{"compound": "TiN", "space_group": "Fm-3m", "system": "freestanding 1.1-nm-thick (111)-oriented thin film, 9 atomic planes, both outermost planes Ti, [10-1] transport at 300 K", "method": "PBEsol on rescaled r2SCAN geometries", "remark": "not checked against measurements", "ballistic conductance normalised to width [G₀/nm]": 10.3, "ballistic Landauer conductance per cross-sectional area G/A [×10¹⁵ S/m²]": 0.727, "bulk-normalized ballistic conductance per area": 0.574, "conductivity ratio σ/σ_bulk assuming equal, constant relaxation times": 0.208, "G↑/(G↑ + G↓) in the ballistic limit (↑ = majority spin) [%]": 45}
{"compound": "CoAl", "space_group": "Pm-3m", "system": "freestanding 1.4-nm-thick (110)-oriented thin film, d = 7 ML, current parallel to [001], T = 300 K", "method": "RPBE on rescaled PBEsol geometries", "remark": "not checked against measurements", "width-normalized ballistic conductance at ΔEF = -0.2 eV [G₀/nm]": 12.5, "width-normalized ballistic conductance at ΔEF = -0.1 eV [G₀/nm]": 12.2, "width-normalized ballistic conductance at ΔEF = +0.1 eV [G₀/nm]": 10.9, "width-normalized ballistic conductance at ΔEF = +0.2 eV [G₀/nm]": 11.1}
{"compound": "CuAl2", "space_group": "I4/mcm", "system": "freestanding 1.13-nm-thick (110)-oriented thin film, 11 atomic planes, Al termination top and bottom, bulk-truncated d12(Al–Cu) = 0.77 Å, 300 K, I ∥ [001]", "method": "PBEsol on rescaled r2SCAN geometries", "remark": "not checked against measurements", "ballistic conductance normalised to width [G₀/nm]": 13.6, "ballistic Landauer conductance per cross-sectional area G/A [×10¹⁵ S/m²]": 0.927, "bulk-normalized ballistic conductance per area": 0.811, "conductivity ratio σ/σ_bulk assuming equal, constant relaxation times": 0.703}
{"compound": "Co", "space_group": "Fm-3m", "system": "freestanding 0.2-nm-thick (111)-oriented thin film, 1 ML, T = 300 K, I ∥ [10-1]", "method": "r2SCAN on rescaled PBEsol geometries", "remark": "not checked against measurements", "ballistic conductance normalised to width [G₀/nm]": 5.88, "ballistic Landauer conductance per cross-sectional area G/A [×10¹⁵ S/m²]": 2.25, "bulk-normalized ballistic conductance per area": 1.73, "conductivity ratio σ/σ_bulk assuming equal, constant relaxation times": 1.75, "G↑/(G↑ + G↓) in the ballistic limit (↑ = majority spin) [%]": 30}
{"compound": "NiSi", "space_group": "Pnma", "system": "freestanding 0.56-nm-thick (001)-oriented thin film, 8 atomic planes, Si termination top and bottom, bulk-truncated d12(Si–Ni) = 0.59 Å, 300 K, I ∥ [100]", "method": "RPBE on rescaled r2SCAN geometries", "remark": "not checked against measurements; a slightly lower magnetic state may exist", "ballistic conductance normalised to width [G₀/nm]": 4.60, "ballistic Landauer conductance per cross-sectional area G/A [×10¹⁵ S/m²]": 0.629, "bulk-normalized ballistic conductance per area": 0.987, "conductivity ratio σ/σ_bulk assuming equal, constant relaxation times": 0.560}
{"compound": "NiAl", "space_group": "Pm-3m", "system": "freestanding 0.43-nm-thick (100)-oriented thin film, 3 atomic planes, both outermost planes Al, [011] transport at 300 K", "method": "RPBE on rescaled r2SCAN geometries", "remark": "not checked against measurements", "ballistic conductance normalised to width [G₀/nm]": 8.01, "ballistic Landauer conductance per cross-sectional area G/A [×10¹⁵ S/m²]": 1.42, "bulk-normalized ballistic conductance per area": 1.42, "conductivity ratio σ/σ_bulk assuming equal, constant relaxation times": 1.41}
{"compound": "Ru", "space_group": "P63/mmc", "system": "freestanding 1.71-nm-thick (0001)-oriented thin film, d = 8 ML, current parallel to [11-20], T = 300 K", "method": "PBEsol on rescaled r2SCAN geometries", "remark": "not checked against measurements", "ballistic conductance normalised to width [G₀/nm]": 33.8, "ballistic Landauer conductance per cross-sectional area G/A [×10¹⁵ S/m²]": 1.54, "bulk-normalized ballistic conductance per area": 1.05, "conductivity ratio σ/σ_bulk assuming equal, constant relaxation times": 0.905}
{"compound": "Rh", "space_group": "Fm-3m", "system": "freestanding 0.95-nm-thick (100)-oriented thin film, d = 5 ML, current parallel to [001], T = 300 K", "method": "PBEsol + non-self-consistent spin-orbit coupling on rescaled r2SCAN geometries", "remark": "not checked against measurements", "width-normalized ballistic conductance at ΔEF = -0.2 eV [G₀/nm]": 23.3, "width-normalized ballistic conductance at ΔEF = -0.1 eV [G₀/nm]": 22.6, "width-normalized ballistic conductance at ΔEF = +0.1 eV [G₀/nm]": 22.3, "width-normalized ballistic conductance at ΔEF = +0.2 eV [G₀/nm]": 21.9}
{"compound": "Al3Sc", "space_group": "Pm-3m", "system": "freestanding 0.61-nm-thick (100)-oriented thin film, thickness 3 atomic layers, two Al-terminated surfaces, plus an ordered top-side H adlayer, areal density 6 at./nm², T = 300 K, I ∥ [011]", "method": "PBEsol on rescaled r2SCAN geometries", "remark": "not checked against measurements", "width-normalized ballistic conductance at ΔEF = -0.2 eV [G₀/nm]": 5.53, "width-normalized ballistic conductance at ΔEF = -0.1 eV [G₀/nm]": 5.46, "width-normalized ballistic conductance at ΔEF = +0.1 eV [G₀/nm]": 5.33, "width-normalized ballistic conductance at ΔEF = +0.2 eV [G₀/nm]": 4.81}
{"compound": "Ir", "space_group": "Fm-3m", "system": "free-standing 0.68 nm thick (110) film, 5 atomic layers, with 9.5 F atoms/nm² adsorbed in an ordered layer on the top face, 300 K, current along [001]", "method": "RPBE on rescaled r2SCAN geometries", "remark": "not checked against measurements; functionals differ widely on its moments", "ballistic conductance normalised to width [G₀/nm]": 8.69, "ballistic Landauer conductance per cross-sectional area G/A [×10¹⁵ S/m²]": 0.980, "bulk-normalized ballistic conductance per area": 0.488, "conductivity ratio σ/σ_bulk assuming equal, constant relaxation times": 0.207, "ballistic conductance relative to the clean film along the same crystal direction": 0.694}
{"compound": "RuSi", "space_group": "Pm-3m", "system": "freestanding 0.41-nm-thick (110)-oriented thin film, d = 2 ML, current parallel to [001], T = 300 K", "method": "PBEsol + non-self-consistent spin-orbit coupling on rescaled r2SCAN geometries", "remark": "not checked against measurements", "width-normalized ballistic conductance at ΔEF = -0.2 eV [G₀/nm]": 5.43, "width-normalized ballistic conductance at ΔEF = -0.1 eV [G₀/nm]": 5.23, "width-normalized ballistic conductance at ΔEF = +0.1 eV [G₀/nm]": 5.08, "width-normalized ballistic conductance at ΔEF = +0.2 eV [G₀/nm]": 5.05}
{"compound": "Os", "space_group": "P63/mmc", "system": "freestanding 1.9-nm-thick (10-10)-oriented thin film, thickness 16 atomic layers, two Os-terminated surfaces, each cut 0.79 Å above the underlying layer, T = 300 K, I ∥ [0001]", "method": "PBEsol + non-self-consistent spin-orbit coupling on rescaled r2SCAN geometries", "remark": "not checked against measurements; functionals differ widely on its moments", "width-normalized ballistic conductance at ΔEF = -0.2 eV [G₀/nm]": 23.0, "width-normalized ballistic conductance at ΔEF = -0.1 eV [G₀/nm]": 21.0, "width-normalized ballistic conductance at ΔEF = +0.1 eV [G₀/nm]": 22.7, "width-normalized ballistic conductance at ΔEF = +0.2 eV [G₀/nm]": 22.0}
{"compound": "TiSi", "space_group": "Pnma", "system": "freestanding 0.33-nm-thick (100)-oriented thin film, 4 atomic planes, Ti termination top and bottom, bulk-truncated d12(Ti–Si) = 0.86 Å, 300 K, I ∥ [010]", "method": "RPBE on rescaled r2SCAN geometries", "remark": "not checked against measurements; very sensitive to the Fermi level", "ballistic conductance normalised to width [G₀/nm]": 1.09, "ballistic Landauer conductance per cross-sectional area G/A [×10¹⁵ S/m²]": 0.256, "bulk-normalized ballistic conductance per area": 1.01, "conductivity ratio σ/σ_bulk assuming equal, constant relaxation times": 0.691}
{"compound": "WSi2", "space_group": "I4/mmm", "system": "freestanding 1.17-nm-thick (001)-oriented thin film, 9 atomic planes, Si termination top and bottom, bulk-truncated d12(Si–W) = 1.29 Å, 300 K, I ∥ [110]", "method": "r²SCAN", "remark": "not checked against measurements", "width-normalized ballistic conductance at ΔEF = -0.2 eV [G₀/nm]": 6.75, "width-normalized ballistic conductance at ΔEF = -0.1 eV [G₀/nm]": 5.25, "width-normalized ballistic conductance at ΔEF = +0.1 eV [G₀/nm]": 5.41, "width-normalized ballistic conductance at ΔEF = +0.2 eV [G₀/nm]": 6.98}
{"compound": "NbSi2", "space_group": "P6222", "system": "freestanding 0.37-nm-thick (10-10)-oriented thin film, 5 atomic layers, symmetric Si termination, as-cut d12 = 0.66 Å to the subsurface Si layer, T = 300 K, I ∥ [1-210]", "method": "r²SCAN", "remark": "not checked against measurements", "width-normalized ballistic conductance at ΔEF = -0.2 eV [G₀/nm]": 2.68, "width-normalized ballistic conductance at ΔEF = -0.1 eV [G₀/nm]": 2.27, "width-normalized ballistic conductance at ΔEF = +0.1 eV [G₀/nm]": 3.35, "width-normalized ballistic conductance at ΔEF = +0.2 eV [G₀/nm]": 3.36}
{"compound": "CoSi2", "space_group": "Fm-3m", "system": "freestanding 1.23-nm-thick (111)-oriented thin film, 12-atomic-layer slab, both surfaces Si-terminated, unrelaxed spacing of 0.77 Å to the subsurface Co layer, ordered O adlayer (8.2 atoms/nm²) on the top surface, T = 300 K, transport along [10-1]", "method": "PBEsol on rescaled r2SCAN geometries", "remark": "not checked against measurements", "width-normalized ballistic conductance at ΔEF = -0.2 eV [G₀/nm]": 12.5, "width-normalized ballistic conductance at ΔEF = -0.1 eV [G₀/nm]": 12.3, "width-normalized ballistic conductance at ΔEF = +0.1 eV [G₀/nm]": 11.9, "width-normalized ballistic conductance at ΔEF = +0.2 eV [G₀/nm]": 10.8}
{"compound": "RhAl", "space_group": "Pm-3m", "system": "freestanding 1.94-nm-thick (100)-oriented thin film, 13 atomic planes, both outermost planes Al, [010] transport at 300 K", "method": "r²SCAN", "remark": "not checked against measurements; magnetic here, unlike the bulk, perhaps spuriously", "ballistic conductance normalised to width [G₀/nm]": 14.2, "ballistic Landauer conductance per cross-sectional area G/A [×10¹⁵ S/m²]": 0.567, "bulk-normalized ballistic conductance per area": 1.21, "conductivity ratio σ/σ_bulk assuming equal, constant relaxation times": 1.02, "G↑/(G↑ + G↓) in the ballistic limit (↑ = majority spin) [%]": 65}
{"compound": "TiAl", "space_group": "P4/mmm", "system": "freestanding 0.42-nm-thick (110)-oriented thin film, indices of the four-atom cell, 3 atomic layers, both faces Al-terminated, 300 K, current along [1-10]", "method": "PBEsol on rescaled r2SCAN geometries", "remark": "not checked against measurements", "width-normalized ballistic conductance at ΔEF = -0.2 eV [G₀/nm]": 5.99, "width-normalized ballistic conductance at ΔEF = -0.1 eV [G₀/nm]": 4.86, "width-normalized ballistic conductance at ΔEF = +0.1 eV [G₀/nm]": 4.61, "width-normalized ballistic conductance at ΔEF = +0.2 eV [G₀/nm]": 4.63}
{"compound": "Ta", "space_group": "Im-3m", "system": "freestanding 0.5-nm-thick (100)-oriented thin film, d = 3 ML, current parallel to [011], T = 300 K", "method": "PBEsol on rescaled r2SCAN geometries", "remark": "not checked against measurements", "width-normalized ballistic conductance at ΔEF = -0.2 eV [G₀/nm]": 8.42, "width-normalized ballistic conductance at ΔEF = -0.1 eV [G₀/nm]": 7.99, "width-normalized ballistic conductance at ΔEF = +0.1 eV [G₀/nm]": 5.91, "width-normalized ballistic conductance at ΔEF = +0.2 eV [G₀/nm]": 4.52}
{"compound": "IrAl", "space_group": "Pm-3m", "system": "free-standing 0.64 nm thick (110) film, 3 atomic layers, with 7.9 Cl atoms/nm² adsorbed in an ordered layer on the top face, 300 K, current along [1-10]", "method": "PBEsol on rescaled r2SCAN geometries", "remark": "not checked against measurements; the adsorbed atoms are so close that they probably repel and overlap", "ballistic conductance normalised to width [G₀/nm]": 3.42, "ballistic Landauer conductance per cross-sectional area G/A [×10¹⁵ S/m²]": 0.418, "bulk-normalized ballistic conductance per area": 1.30, "conductivity ratio σ/σ_bulk assuming equal, constant relaxation times": 0.551, "ballistic conductance relative to the clean film along the same crystal direction": 0.483}
{"compound": "RuAl", "space_group": "Pm-3m", "system": "freestanding 1.04-nm-thick (100)-oriented thin film, 7 atomic planes, both outermost planes Al, [011] transport at 300 K", "method": "RPBE on rescaled r2SCAN geometries", "remark": "not checked against measurements", "width-normalized ballistic conductance at ΔEF = -0.2 eV [G₀/nm]": 14.2, "width-normalized ballistic conductance at ΔEF = -0.1 eV [G₀/nm]": 12.5, "width-normalized ballistic conductance at ΔEF = +0.1 eV [G₀/nm]": 8.66, "width-normalized ballistic conductance at ΔEF = +0.2 eV [G₀/nm]": 8.10}
{"compound": "W", "space_group": "Im-3m", "system": "freestanding 0.67-nm-thick (110)-oriented thin film, slab of 3 atomic layers, ordered H adlayer (7 atoms/nm²) on the top surface, 300 K, transport along [1-1-1]", "method": "PBEsol + non-self-consistent spin-orbit coupling on rescaled r2SCAN geometries", "remark": "not checked against measurements", "ballistic conductance normalised to width [G₀/nm]": 9.10, "ballistic Landauer conductance per cross-sectional area G/A [×10¹⁵ S/m²]": 1.05, "bulk-normalized ballistic conductance per area": 1.21, "conductivity ratio σ/σ_bulk assuming equal, constant relaxation times": 0.834, "ballistic conductance relative to the clean film along the same crystal direction": 0.770}
{"compound": "MoP", "space_group": "P-6m2", "system": "freestanding 0.8-nm-thick (0001)-oriented thin film, thickness 5 atomic layers, two Mo-terminated surfaces, plus an ordered top-side Cl adlayer, areal density 5.5 at./nm², T = 300 K, I ∥ [1-100]", "method": "PBEsol + non-self-consistent spin-orbit coupling on rescaled r2SCAN geometries", "remark": "not checked against measurements; the adsorbed atoms are so close that they probably repel and overlap", "width-normalized ballistic conductance at ΔEF = -0.2 eV [G₀/nm]": 8.60, "width-normalized ballistic conductance at ΔEF = -0.1 eV [G₀/nm]": 8.10, "width-normalized ballistic conductance at ΔEF = +0.1 eV [G₀/nm]": 6.46, "width-normalized ballistic conductance at ΔEF = +0.2 eV [G₀/nm]": 6.68}
{"compound": "Au", "space_group": "Fm-3m", "system": "freestanding 3.1-nm-thick (111)-oriented thin film, d = 13 ML, current parallel to [10-1], T = 300 K", "method": "PBEsol + non-self-consistent spin-orbit coupling on rescaled r2SCAN geometries", "remark": "not checked against measurements", "width-normalized ballistic conductance at ΔEF = -0.2 eV [G₀/nm]": 35.1, "width-normalized ballistic conductance at ΔEF = -0.1 eV [G₀/nm]": 35.9, "width-normalized ballistic conductance at ΔEF = +0.1 eV [G₀/nm]": 36.4, "width-normalized ballistic conductance at ΔEF = +0.2 eV [G₀/nm]": 36.7}
{"compound": "TiSi2", "space_group": "Fddd", "system": "freestanding 0.64-nm-thick (001)-oriented thin film, a < b < c setting, 3 atomic planes, 300 K, I ∥ [100]", "method": "RPBE on rescaled r2SCAN geometries", "remark": "not checked against measurements", "width-normalized ballistic conductance at ΔEF = -0.2 eV [G₀/nm]": 4.75, "width-normalized ballistic conductance at ΔEF = -0.1 eV [G₀/nm]": 5.10, "width-normalized ballistic conductance at ΔEF = +0.1 eV [G₀/nm]": 5.60, "width-normalized ballistic conductance at ΔEF = +0.2 eV [G₀/nm]": 5.62}
{"compound": "TaN", "space_group": "P-6m2", "system": "freestanding 1.78-nm-thick (10-10)-oriented thin film, asymmetric slab of 14 atomic layers, Ta-terminated top surface, T = 300 K, transport along [1-210]", "method": "RPBE on rescaled r2SCAN geometries", "remark": "not checked against measurements", "width-normalized ballistic conductance at ΔEF = -0.2 eV [G₀/nm]": 9.87, "width-normalized ballistic conductance at ΔEF = -0.1 eV [G₀/nm]": 10.5, "width-normalized ballistic conductance at ΔEF = +0.1 eV [G₀/nm]": 8.65, "width-normalized ballistic conductance at ΔEF = +0.2 eV [G₀/nm]": 7.13}
{"compound": "CoSi", "space_group": "P213", "system": "freestanding 1.1-nm-thick (100)-oriented thin film, 20 at. layers, each face Co/Si-term. and cut 0.87 Å above next Co/Si layer, ordered F(ads) on top face, 5.2 at./nm², T = 300 K, I ∥ higher-conductance in-plane <100>", "method": "PBEsol on rescaled r2SCAN geometries", "remark": "not checked against measurements; functionals differ widely on its moments", "ballistic conductance normalised to width [G₀/nm]": 3.40, "ballistic Landauer conductance per cross-sectional area G/A [×10¹⁵ S/m²]": 0.240, "bulk-normalized ballistic conductance per area": 3.18, "conductivity ratio σ/σ_bulk assuming equal, constant relaxation times": 2.08, "ballistic conductance relative to the clean film along the same crystal direction": 0.677}
{"compound": "NbP", "space_group": "I41md", "system": "free-standing 1.09 nm thick (112) film, 10 atomic layers, unlike faces with the top one Nb-terminated, 300 K, current along [1-10]", "method": "PBEsol on rescaled r2SCAN geometries", "remark": "not checked against measurements; functionals differ widely on its moments", "ballistic conductance normalised to width [G₀/nm]": 3.69, "ballistic Landauer conductance per cross-sectional area G/A [×10¹⁵ S/m²]": 0.264, "bulk-normalized ballistic conductance per area": 3.66, "conductivity ratio σ/σ_bulk assuming equal, constant relaxation times": 1.78}
{"compound": "ZrN", "space_group": "Fm-3m", "system": "free-standing 1.15 nm thick (100) film, 5 atomic layers, 300 K, current along [011]", "method": "r²SCAN", "remark": "not checked against measurements", "width-normalized ballistic conductance at ΔEF = -0.2 eV [G₀/nm]": 14.4, "width-normalized ballistic conductance at ΔEF = -0.1 eV [G₀/nm]": 14.9, "width-normalized ballistic conductance at ΔEF = +0.1 eV [G₀/nm]": 15.3, "width-normalized ballistic conductance at ΔEF = +0.2 eV [G₀/nm]": 15.1}
{"compound": "Nb", "space_group": "Im-3m", "system": "freestanding 0.23-nm-thick (110)-oriented thin film, 1 ML, T = 300 K, I ∥ [1-1-1]", "method": "PBEsol on rescaled r2SCAN geometries", "remark": "not checked against measurements", "ballistic conductance normalised to width [G₀/nm]": 7.43, "ballistic Landauer conductance per cross-sectional area G/A [×10¹⁵ S/m²]": 2.48, "bulk-normalized ballistic conductance per area": 1.29, "conductivity ratio σ/σ_bulk assuming equal, constant relaxation times": 1.34}
{"compound": "Cu", "space_group": "Fm-3m", "system": "freestanding 4.05-nm-thick (110)-oriented thin film, d = 32 ML, current parallel to [1-10], T = 300 K", "method": "r²SCAN", "remark": "not checked against measurements", "ballistic conductance normalised to width [G₀/nm]": 59.5, "ballistic Landauer conductance per cross-sectional area G/A [×10¹⁵ S/m²]": 1.14, "bulk-normalized ballistic conductance per area": 0.970, "conductivity ratio σ/σ_bulk assuming equal, constant relaxation times": 0.928}
{"compound": "Mo", "space_group": "Im-3m", "system": "freestanding 1.12-nm-thick (110)-oriented thin film, slab of 5 atomic layers, ordered Cl adlayer (7.1 atoms/nm²) on the top surface, 300 K, transport along [1-1-1]", "method": "RPBE on rescaled r2SCAN geometries", "remark": "not checked against measurements; the adsorbed atoms are so close that they probably repel and overlap", "ballistic conductance normalised to width [G₀/nm]": 13.9, "ballistic Landauer conductance per cross-sectional area G/A [×10¹⁵ S/m²]": 0.963, "bulk-normalized ballistic conductance per area": 0.788, "conductivity ratio σ/σ_bulk assuming equal, constant relaxation times": 0.546, "ballistic conductance relative to the clean film along the same crystal direction": 0.709}